DFT results

At the PET-OMat-S (machine-learned potential) level, PdOsP in F-43m, no. 216 shows a cell volume per atom of 14.7 Å³ per atom.